When the iron gallium nitride Fe₂Ga₃N₅ (space group #119) (temperature: 300, mass of: Fe, mass: 140.0) is calculated with Boltzmann equation in r2SCAN, with Fe's mass set to 140, the mean fractional linewidth ⟨Γ/ω⟩ at room temperature from the phonon BTE (r2SCAN, one element assigned a different mass) is 0.24 %, the share of κ_lat due to interband phonon tunnelling at room temperature (r2SCAN, Boltzmann equation, mass substitution on one element) is 0.18 %, the relative weight of four-phonon processes in the scattering of heat-conducting phonons at room temperature after changing the mass of one atomic species (r2SCAN Boltzmann transport) is 6.1 % and the phonon mean free path at 50% cumulative lattice thermal conductivity at room temperature (BTE, r2SCAN, one element's mass changed) is 157.0 nm.
When MgVS2 (space group R-3m) (temperature: 300, mass of: Mg, mass: 50.9) is calculated with Boltzmann equation in r2SCAN+rVV10, with Mg's mass set to 50.9, the mean fractional linewidth ⟨Γ/ω⟩ at room temperature from the phonon BTE (r2SCAN, one element assigned a different mass) is 1.44 %, the share of κ_lat due to interband phonon tunnelling at room temperature (r2SCAN, Boltzmann equation, mass substitution on one element) is 2.21 %, the relative weight of four-phonon processes in the scattering of heat-conducting phonons at room temperature after changing the mass of one atomic species (r2SCAN Boltzmann transport) is 12.2 % and the phonon mean free path at 50% cumulative lattice thermal conductivity at room temperature (BTE, r2SCAN, one element's mass changed) is 22.2 nm.
When Gd₃PS₃ (space group #221) (temperature: 300, mass of: S, mass: 79.0) is calculated with Boltzmann equation in r2SCAN, with S's mass set to 79, the mean fractional linewidth ⟨Γ/ω⟩ at room temperature from the phonon BTE (r2SCAN, one element assigned a different mass) is 2.15 %, the share of κ_lat due to interband phonon tunnelling at room temperature (r2SCAN, Boltzmann equation, mass substitution on one element) is 2.27 %, the relative weight of four-phonon processes in the scattering of heat-conducting phonons at room temperature after changing the mass of one atomic species (r2SCAN Boltzmann transport) is 10.6 % and the phonon mean free path at 50% cumulative lattice thermal conductivity at room temperature (BTE, r2SCAN, one element's mass changed) is 35.1 nm.
We ran Boltzmann equation in r2SCAN+rVV10, with Au's mass set to 107.9 on the gold aluminum telluride AuAlTe₂ (space group #122) (temperature: 300, mass of: Au, mass: 107.9) and found that its mean fractional linewidth ⟨Γ/ω⟩ at room temperature from the phonon BTE (r2SCAN, one element assigned a different mass) is 13.2 %.
We ran Boltzmann equation in r2SCAN+rVV10, with Zn's mass set to 112.4 on CdZnAsI (space group Pna21) (temperature: 300, mass of: Zn, mass: 112.4) and found that its mean fractional linewidth ⟨Γ/ω⟩ at room temperature from the phonon BTE (r2SCAN, one element assigned a different mass) is 8.90 %.
We ran Boltzmann equation in r2SCAN+rVV10, with Hg's mass set to 54.9 on Mn₅HgTl₂Rb₂Te₈ (space group #18) (temperature: 300, mass of: Hg, mass: 54.9) and found that its mean fractional linewidth ⟨Γ/ω⟩ at room temperature from the phonon BTE (r2SCAN, one element assigned a different mass) is 7.55 %, its share of κ_lat due to interband phonon tunnelling at room temperature (r2SCAN, Boltzmann equation, mass substitution on one element) is 53.46 %, its relative weight of four-phonon processes in the scattering of heat-conducting phonons at room temperature after changing the mass of one atomic species (r2SCAN Boltzmann transport) is 23.7 % and its phonon mean free path at 50% cumulative lattice thermal conductivity at room temperature (BTE, r2SCAN, one element's mass changed) is 3.2 nm.